First-principles data

Crystal, Symmetry, System, Method, Remark, Result
Zn₂GeTe₄, C2, -, HSE06, -, calculated E_gap 0.8 eV
MnFe₅Ni₆, C2/m, -, r2SCAN, -, average volume per atom 11 A^3/atom
thortveitite-type indium disilicate, -, "substitutional carbon impurity at the oxygen site (site 3 of 3), on 1 of 28 sublattice sites", r2SCAN, -, lattice parameter a 6.654 angstrom; unit cell dimension b 8.691 angstrom; c lattice constant 4.735 angstrom; mean distance between the dopant and the closest atom 1.801 angstrom; atomic volume change ΔΩ/Ω0 1.183 %
Lu₃ScC₂F₄, Cm, -, HSE06, -, average volume per atom 14 A^3/atom
Pd2Cu3Ag2, Cm, -, PET-OMat-S (machine-learned potential), -, average volume per atom 15 A^3/atom
Sr₂AlBiO₆, P2₁/c, "neutral oxygen vacancy (site 2 of 3), 40-atom supercell", DD-RSH-CAM, -, calculated largest gap near EF 3.172 eV; calculated electronic gap between occupied and empty levels 3.172 eV
TiIr₂RhAl₄(112̄0) slab, R3̄m, 4.3 Å thick film, r2SCAN, not the ground state, highest spin moment of any atom 0.000 Bohr magnetons
Ga7Te10, R32, "I substituting for Te (site 1 of 5), 1 in 20", PET-MAD-S 1.6 (machine-learned potential), -, ΔE_sub 0.1 eV
Ti₆AsPO, Cm, -, PBEsol, -, calculated E_gap 0.0 eV
Pd₅Ag₄Zn, P4/mmm, -, MS-PBEl, -, electronic DOS in a window of about ±0.4 eV centered on the Fermi energy 0.508 states/eV per atom
L12 TiPd₃, -, -, r2SCAN+D3(BJ), -, electronic DOS in a window of about ±0.4 eV centered on the Fermi energy 0.762 states/eV per atom
cesium strontium bromide (CsSrBr₃), R3c, "(112̄0) surface, 16.7 Å thick film", MACE-MPA-0 (machine-learned potential), doubtful, surface energy 0.2 J/m²
MgZnO2, P-4m2, "(100) surface, 4.9 Å film", LDA, doubtful: it includes the strain energy of another functional's geometry, surface energy 1.5 J/m²
Sr₂PtH₆, Cmce, "neutral native hydrogen interstitial, 36-atom supercell", r2SCAN, -, maximum host-atom displacement 0.332 angstrom
Ca₂In₂Bi₃(110) slab, C2/m, 8.7 Å thick film, r2SCAN+D3(BJ)+SOC, -, electron work function 3.6 eV
Y6ZnSe5, C2/m, -, PBEsol, -, electronic DOS in a window of about ±0.4 eV centered on the Fermi energy 0.400 states/eV per atom
Sr₂P(001) slab, Fd3̄m, 6.2 Å thick film, optB88-vdW, -, electron work function 2.7 eV
K₂RuBr₆(001) slab, C2/m, 11.8 Å thick film, v2-sregTM, -, highest spin moment of any atom 1.465 Bohr magnetons
Mn2CoNi, I-4m2, "(100) surface, 5.2 Å film", PBEsol+DMFT, -, calculated E_gap 0.0 eV
Bi₂O₂BrI, P4mm, "ultrathin sheet, 2-layer slab", r2SCAN+D3(BJ), -, energy of cleavage 0.3 J/m²
MnFe, P6̄m2, -, r2SCAN+rVV10, -, electronic DOS in a window of about ±0.4 eV centered on the Fermi energy 1.109 states/eV per atom
Hf₃ZrN, Pm3̄m, "substitutional oxygen impurity at the nitrogen site, on 1 of 8 sublattice sites", r2SCAN-L, -, electronic DOS in a window of about ±0.4 eV centered on the Fermi energy 0.842 states/eV per atom
Rh₆CoCuGa₈, I4/mmm, -, BEEF-vdW, -, electronic DOS in a window of about ±0.4 eV centered on the Fermi energy 0.433 states/eV per atom; spin polarisation in the vicinity of the Fermi level -2.52 %; highest spin moment of any atom 0.573 Bohr magnetons
Cu2HgSnS3Te, Cm, "Se substituting for S (site 2 of 2), 1 in 12", HSE06, -, electronic DOS in a window of about ±0.4 eV centered on the Fermi energy 0.017 states/eV per atom